| Formula | Case | Functional | Remark | Result |
|---|---|---|---|---|
| molybdenum thermal ALD on the Mo(321) surface by alternating MoO₂I₂ and Si₂H₆ pulses | doses: 10 Pa for 2 s then 100 Pa for 10 s, with 5 s purges | a mean-field microkinetic model on RPBE//rev-vdW-DF2 (worse than guessing on published processes) | this model missed its lab check; every site acts as a step edge in the model; some by-products' volatility is assumed; saturation is unsure, as dense layers rebuild the surface; no growth of Mo, with solid SiO2 favoured; that may be false, as this functional puts deposition too far uphill | net Mo growth per cycle (100 °C) 0.00 atoms/nm²; net Mo growth per cycle (200 °C) 0.00 atoms/nm²; net Mo growth per cycle (300 °C) 0.00 atoms/nm²; net Mo growth per cycle (400 °C) 0.0066 atoms/nm² |
| clean Ru(0001) surface | reaction HfCl4 → HfCl3* + Cl* at a full inhibitor layer of hexafluoroacetylacetone (enol) (bound by Hhfac → C5HO2F6* + ½ H2; 2.5 per nm²), less one molecule per cell,, supercell area of 1.57 nm² | r2SCAN+rVV10 | - | reacting Hf-Cl distance at the transition state 3.60 Å; reacting Hf-Ru distance at the transition state 3.89 Å; reacting Cl-Ru distance at the transition state 3.26 Å |